Calculated properties

| compound | symmetry | system | functional | lowest optical phonon at the zone centre (negative if imaginary) [cm⁻¹] | mean electronic relative permittivity | long-wavelength refractive index (mean over directions) | birefringence (extraordinary less ordinary index) |
|---|---|---|---|---|---|---|---|
| Cu3TaSe4 | P-43m | on the lattice of Cu3TaS4 | DFT (PBE) | 73.03 | 7.688 | 2.773 | 0.000 |